Simulation summary

rhombohedral YAgS2 (yttrium silver sulfide) (R3m) by HSE06+D3 → net magnetic moment μ 0.00 μ_B/atom
Nb5GeB2 (I4/mcm) by DFT-r2SCAN → net magnetic moment μ 0.00 μ_B/atom
tetragonal Ti5Zn2Al intermetallic (P4/mmm) by DFT-r2SCAN (remark: the magnetic order is undecided) → net magnetic moment μ 0.00 μ_B/atom
orthorhombic Zr3Fe2Si3 (zirconium iron silicide) (Cmcm) by DFT-r2SCAN (remark: the magnetic order is undecided) → net magnetic moment μ 0.00 μ_B/atom